{"formula": "AlHCl₂(ads) → AlHCl(ads) + Cl(ads) on Al₃Sc(111) with mixed Al/Sc termination", "xc": "rev-vdW-DF2", "remark": "this method puts whole depositions too far uphill", "ΔE of reaction with adsorbates at infinite separation [eV]": -0.30}
{"formula": "W adatom on porous free-standing graphene lacking one six-atom ring, the 6 dangling-bond edge atoms each capped by one F", "xc": "RPBE on r2SCAN+rVV10 geometries", "remark": "the same calculation in r2SCAN+rVV10 missed its lab check; a lower state that displaces an atom of the sheet isn't counted", "binding energy at the global-minimum site with respect to the free atom, positive if bound [eV]": 1.47, "most favorable site energy, adatom on the perfect sheet as reference [eV]": -1.42}
{"formula": "3-atom Ta cluster on the bare GaN(101̄0) surface", "case": "lowest total energy among the structures sampled, no cluster-surface reaction", "xc": "r2SCAN+rVV10", "remark": "this method missed its lab check; rests on an intact structure that is metastable against reacting with the surface; the flat form isn't level", "energy gain per atom on clustering of isolated adatoms (positive if clustering is favourable) [eV]": 0.08, "adatom detachment energy (one atom, final state an isolated adatom) [eV]": 0.78, "E/atom above the bulk metal [eV]": 2.11, "average binding energy per atom of the supported cluster, free-atom reference (positive = bound) [eV]": 6.20}
{"formula": "OH-terminated amorphous SiO₂ (4.1 OH nm⁻²)", "case": "reaction O-H* + AlMe2(OiPr) → O-AlMe(OiPr)* + CH4 (AlMe2(OiPr) = isopropoxodimethylaluminium), 1.45 nm² of surface per supercell", "xc": "r2SCAN+rVV10", "remark": "one patch of a glass that a learned potential made; the slab has a lower form", "partial charge of the reacting Al atom at the transition state from Bader analysis [e]": 2.48, "partial charge of the reacting C atom at the transition state from Bader analysis [e]": -0.73}
{"formula": "hydroxylated m-HfO₂(1̄11) slab with 2.3 singly coordinated and 2.3 bridge-bonded OH groups per nm² of surface", "case": "surface Hf atom (bonded to 6 O, and to O of the adsorbate; 1.9 Å below the adsorbate-free surface's top heavy atom) beside the adsorbed product of the step O-Hf(C5H5)(NMe2)2* + O3 → O-Hf(C5H5)(NMe2)(NMeCH2-OOOH)* (earlier: HfCp(NMe2)3 binds at O-H and loses NMe2 as HNMe2), at a coverage of 0.76/nm²", "xc": "r2SCAN ΔSCF on r2SCAN+rVV10 geometries", "remark": "its lab check passed, but had no case like this; the product may have lower forms; less sure for a transition metal in a compound", "ΔBE(Hf 4f7/2) vs. the substrate peak [eV]": 0.08, "Hf 4f7/2 CLS in the initial-state approximation, relative to the substrate peak [eV]": 0.04, "Hf 4f7/2 XPS shift due to final-state effects, measured from the substrate's own peak [eV]": 0.04}
{"formula": "an extra Mo atom in amorphous silicon oxycarbide with 9% C and no H", "case": "mean over cells' lowest sites", "xc": "r²SCAN", "remark": "not checked against measurements; the glass is a bond-switching model; inside a band", "(3+/2+) thermodynamic transition level above the valence band edge [eV]": -0.10}
{"formula": "formation of [CoCl₃(H₂O)₃]⁻ from [CoCl₂(H₂O)₄] and Cl⁻ in water with release of H₂O", "xc": "ωB97M-V/SMD//B3LYP-D4 with 12 explicit outer waters", "remark": "this method missed its lab check; the method's mean absolute error on like measurements is 1.8 log units", "base-10 logarithm of the binding constant K at 25 °C": -3.2, "Δ_rG° at 25 °C [kJ/mol]": 18.2}
{"formula": "clean (001) surface of GaAs in the c(4×4)β structure", "case": "reaction Ga(CH3)3(g) → Ga(CH3)2* + CH3* (dissociative adsorption) at the two atoms of one dimer (bare As and bare As), middle dimer in its block, cell area 1.28 nm²", "xc": "r2SCAN+rVV10", "difference in zero-point energy between the transition state and the adsorbed state [eV]": 0.01, "zero-point vibrational contribution to the energy of the activated complex, relative to the separated reactants [eV]": 0.05, "ΔZPE_ads before reaction [eV]": 0.04, "ZPE correction to the reaction energy, separated reactants → product [eV]": 0.10}
{"formula": "CH3OH adsorbed on Si-terminated Mo3Si(110)", "xc": "rev-vdW-DF2", "ΔZPE_ads [eV]": 0.06, "adsorbate net charge from Bader charge analysis [e]": 0.00, "ΔΦ upon adsorption (1 adsorbate per 1.35 nm²) [eV]": -0.51, "largest harmonic frequency of the adsorbed species [cm-1]": 3562}
{"formula": "TiN(001)–monoclinic HfO₂(010)–TiN(001) sandwich structure", "case": "N atom (bonded to 5 Ti at 2.09 to 2.15 Å and 1 La at 2.84 Å; bonded to the added La; in the electrode's outer plane) at La on Hf's site (2.8 Å into the monoclinic HfO2(010) from the electrode's outer plane) in a stack", "xc": "LAK ΔSCF on r2SCAN geometries", "remark": "atoms' shifts narrowly missed their lab check; one small model of the interface; the stack has a lower, rebuilt form", "defect-induced shift in the N 1s binding energy of the same atom [eV]": -0.03}
{"formula": "amorphous InGaZnO_x (In/Ga/Zn molar ratio 2/1/1)", "case": "O atom (bonded to 3 In; 3.12 Å from the defect) at an O vacancy holding two H (charge +2; as one H on metal and a hydroxyl; the missing O was bonded to 4 In; nearest metals In at 2.0 Å, In at 2.3 Å, In at 2.4 Å, In at 2.7 Å and In at 3.6 Å)", "xc": "LAK on r2SCAN geometries", "remark": "such values missed their lab check; a learned potential made the glass", "¹⁷O C_Q [MHz]": 4.42}
{"formula": "Sn-O cleavage reaction in the wet etch of Sn silicate by aqueous OH⁻ (model cluster Sn(OH)₃-OSi(OH)₃)", "case": "explicit solvation by 3 extra waters, 1 molar etchant, hydrolytic mechanism", "xc": "PBE0-D3(BJ)/SMD//B3LYP-D4", "remark": "this method missed its lab check; the change with temperature is unreliable; rough, as its top isn't a saddle; the metal has fewer neighbors than in many solids, so may react far more easily than its film; the metal may hold too few waters; ωB97M-V's barriers on metals are below measured ones; forms with a further bridge, which can be much lower, were left out", "per-bond log10 TST rate (rate in s⁻¹) for 1 M etchant at T = 80 °C": 8.3}
{"formula": "aqueous conversion of [Bi(NH3)(H2O)7]³⁺ (dodecahedral, singlet) to [Bi(NH3)(H2O)5]³⁺ (pentagonal pyramidal, singlet)", "case": "balancing H2O in the liquid state", "xc": "LC-ωPBE-D3(BJ)/SMD//B3LYP-D4 with no outer waters", "remark": "not checked against measurements", "standard ΔG at 25 °C [kJ/mol]": 5.7}
{"formula": "gas-phase dissociative electron attachment e⁻ + BH(OMe)2 → B(OMe)2 + H⁻", "xc": "r2SCAN-D4//ωB97X-D3(BJ)", "remark": "not checked against measurements", "thermodynamic threshold energy at 0 K [eV]": 3.65}
{"formula": "H-covered Si(111)", "case": "reaction AsH3(g) + H* → AsH2* + H2(g) (exchange with a surface group; the two bonds swap partners) at a surface Si atom, 1.15 nm² cell", "xc": "r2SCAN+rVV10", "ZPE(TS) − ZPE(adsorbed reactants) [eV]": -0.07, "zero-point correction to E_TS − E(separated reactants) [eV]": -0.05, "ZPE correction to E_ads (before reaction) [eV]": 0.02, "ΔZPE (separated reactants → separated products) [eV]": -0.10}
{"formula": "one K atom on suspended single-layer 1T-TiS₂ with a closest-spaced pair of V_S, one per face", "case": "adsorption minimum, periodically repeated 46-atom sheet", "xc": "r2SCAN+rVV10", "work function on the adatom side of the sheet [eV]": 4.54}